- adsorbate-free Ru (0001) facet, surface Ru atom (bonded to 9 Ru, and to C and Si of the adsorbate; 0.2 Å above the adsorbate-free surface's top heavy atom) beside reacted SiMe3F (split into C2H6FSi (on Ru) and CH3 (on Ru)), coverage 0.99 per nm²: PBEsol ΔSCF on r2SCAN+rVV10 geometries (remark: its lab check passed, but had no case like this; other products may be lower) Fermi-referenced Ru 3d5/2 XPS binding energy calibrated to a single measured peak 279.78 eV, XPS chemical shift of Ru 3d5/2 from the substrate component -0.21 eV